formula & space group & method & remark & result \\
\hline
orthorhombic LiBiOS & Pca2$_{1}$ & r2SCAN+rVV10 shifted to the HSE06 gap & - & theoretical absorption onset relative to the band gap 0.02 eV; lowest photon energy with direct absorption coefficient α$_{dir}$ ≥ 10 μm⁻¹ 1.86 eV; ideal PCE at 0.5 μm absorber thickness (direct transitions only) 32.6 % \\
HgCd2O3 & R-3m & r2SCAN shifted to the HSE06 gap & - & theoretical absorption onset relative to the band gap 0.21 eV; lowest photon energy with direct absorption coefficient α$_{dir}$ ≥ 10 μm⁻¹ 3.38 eV; direct absorption coefficient at 589 nm 1.5 per μm; ideal PCE at 0.5 μm absorber thickness (direct transitions only) 21.4 % \\
Ti2RhIrSb2 & Pm & r2SCAN shifted to the HSE06 gap & - & theoretical absorption onset relative to the band gap 0.72 eV; lowest photon energy with direct absorption coefficient α$_{dir}$ ≥ 10 μm⁻¹ 2.55 eV; direct absorption coefficient at 589 nm 0.21 per μm; ideal PCE at 0.5 μm absorber thickness (direct transitions only) 11.7 % \\
triclinic TiVO$_{4}$ & P1 & r2SCAN+U shifted to the HSE06 gap & - & theoretical absorption onset relative to the band gap 0.07 eV; lowest photon energy with direct absorption coefficient α$_{dir}$ ≥ 10 μm⁻¹ 2.78 eV; direct absorption coefficient at 589 nm 0.00 per μm; ideal PCE at 0.5 μm absorber thickness (direct transitions only) 15.9 % \\
monoclinic FeP$_{4}$ & P2$_{1}$/c & r2SCAN shifted to the HSE06 gap & - & theoretical absorption onset relative to the band gap 0.47 eV; lowest photon energy with direct absorption coefficient α$_{dir}$ ≥ 10 μm⁻¹ 2.30 eV; direct absorption coefficient at 589 nm 4.8 per μm; ideal PCE at 0.5 μm absorber thickness (direct transitions only) 17.7 % \\
tetragonal Cs$_{2}$AgCl$_{5}$ & I4mm & r2SCAN+rVV10 shifted to the HSE06 gap & - & theoretical absorption onset relative to the band gap 0.23 eV; lowest photon energy with direct absorption coefficient α$_{dir}$ ≥ 10 μm⁻¹ 1.32 eV; ideal PCE at 0.5 μm absorber thickness (direct transitions only) 24.5 % \\
monoclinic Tl$_{2}$YScTe$_{4}$ & P2/m & r2SCAN+rVV10 shifted to the HSE06 gap & - & theoretical absorption onset relative to the band gap 1.19 eV; lowest photon energy with direct absorption coefficient α$_{dir}$ ≥ 10 μm⁻¹ 2.34 eV; direct absorption coefficient at 589 nm 2.3 per μm; ideal PCE at 0.5 μm absorber thickness (direct transitions only) 6.9 % \\
Cs3SiTe3 & C2/m & r2SCAN+rVV10 shifted to the HSE06 gap & - & theoretical absorption onset relative to the band gap 0.30 eV; lowest photon energy with direct absorption coefficient α$_{dir}$ ≥ 10 μm⁻¹ 3.14 eV; direct absorption coefficient at 589 nm 0.00 per μm; ideal PCE at 0.5 μm absorber thickness (direct transitions only) 6.5 % \\
triclinic AgCuBrCl$_{2}$ & P$\bar{1}$ & r2SCAN+rVV10 shifted to the HSE06 gap & - & theoretical absorption onset relative to the band gap 0.01 eV; lowest photon energy with direct absorption coefficient α$_{dir}$ ≥ 10 μm⁻¹ 2.11 eV; ideal PCE at 0.5 μm absorber thickness (direct transitions only) 21.8 % \\
monoclinic SrPmAgTe$_{3}$ & P2$_{1}$/m & r2SCAN+rVV10 shifted to the HSE06 gap & 4f levels left out & theoretical absorption onset relative to the band gap 0.59 eV; lowest photon energy with direct absorption coefficient α$_{dir}$ ≥ 10 μm⁻¹ 2.70 eV; direct absorption coefficient at 589 nm 1.8 per μm; ideal PCE at 0.5 μm absorber thickness (direct transitions only) 17.1 % \\
monoclinic K$_{6}$Cd$_{2}$O$_{5}$ & Cm & r2SCAN shifted to the HSE06 gap & - & theoretical absorption onset relative to the band gap 0.13 eV; lowest photon energy with direct absorption coefficient α$_{dir}$ ≥ 10 μm⁻¹ 3.46 eV; direct absorption coefficient at 589 nm 0.00 per μm; ideal PCE at 0.5 μm absorber thickness (direct transitions only) 10.9 % \\
orthorhombic Y$_{3}$InSe$_{6}$ & Cmc2$_{1}$ & r2SCAN+rVV10 shifted to the HSE06 gap & - & theoretical absorption onset relative to the band gap 0.34 eV; lowest photon energy with direct absorption coefficient α$_{dir}$ ≥ 10 μm⁻¹ 3.27 eV; direct absorption coefficient at 589 nm 0.00 per μm; ideal PCE at 0.5 μm absorber thickness (direct transitions only) 8.7 % \\
triclinic Fe$_{15}$O$_{16}$ & P1 & r2SCAN+U shifted to the HSE06 gap & - & theoretical absorption onset relative to the band gap 0.26 eV; lowest photon energy with direct absorption coefficient α$_{dir}$ ≥ 10 μm⁻¹ 2.01 eV; direct absorption coefficient at 589 nm 9.2 per μm; ideal PCE at 0.5 μm absorber thickness (direct transitions only) 24.9 % \\
monoclinic SrWN$_{3}$ & C2/m & r2SCAN shifted to the HSE06 gap & - & theoretical absorption onset relative to the band gap 0.12 eV; lowest photon energy with direct absorption coefficient α$_{dir}$ ≥ 10 μm⁻¹ 2.36 eV; direct absorption coefficient at 589 nm 0.00 per μm; ideal PCE at 0.5 μm absorber thickness (direct transitions only) 15.3 % \\
monoclinic CsCrP$_{2}$O$_{2}$Se$_{4}$S & C2 & r2SCAN+rVV10 shifted to the HSE06 gap & - & theoretical absorption onset relative to the band gap 0.02 eV; lowest photon energy with direct absorption coefficient α$_{dir}$ ≥ 10 μm⁻¹ 0.95 eV; direct absorption coefficient at 589 nm 19 per μm; ideal PCE at 0.5 μm absorber thickness (direct transitions only) 29.9 % \\
RbHgPuS3 & Cmcm & r2SCAN+rVV10 shifted to the HSE06 gap & - & theoretical absorption onset relative to the band gap 0.15 eV; lowest photon energy with direct absorption coefficient α$_{dir}$ ≥ 10 μm⁻¹ 2.49 eV; direct absorption coefficient at 589 nm 1.0 per μm; ideal PCE at 0.5 μm absorber thickness (direct transitions only) 19.9 % \\